First-principles data

formula	space group	system	theory	remark	result
wurtzite AlN	P63mc	vacancy on N's site, charge +1	DFT (r2SCAN)	a lower structure may have been missed; this charge state may not be the stable one	vacancy–Al distance (3 nearest Al atoms) 1.94 Å; d(vac–Al) for the 4th nearest Al atom 2.00 Å
aluminum antimonide	-	Sb vacancy, q = +3	DFT-PBEsol	its small supercell probably lowers the symmetry; a lower structure may have been missed; this charge state may not be the stable one	vacancy–Al distance (4 nearest Al atoms) 3.28 Å